## c-boron nitride, nearest-neighbor H_i–Mg_B pair, charge -2, atom: B with 1 H at 1.16 Å and 3 N at 1.52 to 1.58 Å, 1.2 Å from the defect
HSE06 ΔSCF on r2SCAN geometries results
remark: such values missed their lab check, which had only other elements
B 1s core-level shift relative to the perfect crystal: -2.51 eV

## zinc-blende Si0.5Ge0.5, nearest-neighbor Sb_Si–B_Ge pair, an ordered alloy, charge 0, atom: B with 3 Si at 2.08 Å and 1 Sb at 2.33 Å, part of the defect
r2SCAN ΔSCF results
remark: such values missed their lab check, which had only other elements; one k-point can split like atoms by about 0.3 eV
B 1s BE shift referenced to the boron-on-germanium defect with charge -1: 0.62 eV
initial-state component of the B 1s XPS chemical shift, referenced to boron substituting for germanium in the -1 charge state: 0.68 eV
B 1s XPS shift due to final-state effects (referenced to boron substituting for germanium in the -1 charge state): -0.06 eV

## sinoite (disilicon dinitride oxide), nearest-neighbor C_N–B_Si pair, charge 0, atom: B with 1 O at 1.51 Å, 2 N at 1.56 to 1.57 Å and 1 C at 1.62 Å, part of the defect
PBEsol ΔSCF on r2SCAN geometries results
remark: such values missed their lab check, which had only other elements; less sure, as charge may have moved towards the hole
B 1s BE shift referenced to the boron-on-silicon defect with charge -1: 0.02 eV

## adsorbate-free Cu (111) facet, B atom (in B2H5; bonded to 4 H and B) of the adsorbed product of the step B2H6 → H* + B2H5* (B2H6 dissociates at its B-H bond), at a coverage of 1.14/nm²
r2SCAN ΔSCF on r2SCAN+rVV10 geometries results
remark: not checked against measurements; the product may have lower forms
work-function-corrected B 1s BE shift (adsorbate-free surface Φ added) relative to B bonded to 4 H and B in gas-phase B2H6: -3.12 eV
boron 1s binding energy shift excluding final-state relaxation (measured from B with 4 H and one B as bonded neighbours in B2H6 vapour, aligned to the vacuum level by adding the adsorbate-free work function): 0.30 eV
final-state contribution ΔE_final to the B 1s BE shift from B bonded to 4 H and B in gaseous B2H6 (vacuum-referenced by adding the adsorbate-free surface's work function): -3.42 eV

## hydroxyl-covered monoclinic HfO2(001) with a bridging OH density of 7.6 × 10¹⁴ cm⁻², B atom (in B2H6; bonded to 4 H) of reacted B2H6 (rearranged), at a coverage of 0.95/nm²
PBEsol ΔSCF on r2SCAN+rVV10 geometries results
remark: not checked against measurements; other products may be lower
BE(B 1s) − BE(B 1s, B bonded to 4 H and B in B2H6 gas): -3.20 eV

## hydroxylated α-Al2O3(0001), with 15.3 bridging OH per nm², B atom (bonded to 3 O of the surface) of the adsorbed product of the step O-H* + (O)2BCl* → (O)3B* + HCl (earlier: BCl3 binds at O-H and loses Cl as HCl, then the grafted group loses Cl as HCl to another O-H), coverage 0.73 per nm²
PBEsol ΔSCF on r2SCAN+rVV10 geometries results
remark: not checked against measurements; the product may have lower forms
EB(B 1s) − EB(B 1s of B bonded to 3 Cl in gas-phase BCl3): -3.77 eV

## c-boron monoarsenide, nearest-neighbor As_B–As_B pair, charge 0, atom: B with 4 As at 2.05 to 2.09 Å, 3.5 Å from the defect
HSE06 ΔSCF on r2SCAN geometries results
remark: such values missed their lab check, which had only other elements; one k-point can split like atoms by about 0.3 eV
B 1s core-level shift relative to the perfect crystal: 0.12 eV

## hydroxylated MgO(111) surface with 13.1 bridging OH groups per nm², B atom (bonded to 3 Cl, and to O of the surface) of intact adsorbed BCl3, at a coverage of 1.09/nm²
r2SCAN ΔSCF on r2SCAN+rVV10 geometries results
remark: not checked against measurements; a bond of the surface opens
EB(B 1s) − EB(B 1s of B bonded to 3 Cl in gas-phase BCl3): -4.60 eV
B 1s XPS shift due to initial-state effects, relative to B with 3 bonded Cl neighbors in BCl3 vapor: -3.56 eV
final-state effect on the B 1s core-electron binding energy shift from B bonded to 3 Cl in gaseous BCl3: -1.04 eV

## wurtzite aluminium nitride (P63mc), nearest-neighbor Ca_Al–B_Al pair, charge -1, atom: B with 3 N at 1.45 to 1.57 Å, part of the defect
HSE06 ΔSCF on r2SCAN geometries results
remark: such values missed their lab check, which had only other elements
B 1s BE shift referenced to the boron-on-aluminum defect with charge 0: -0.76 eV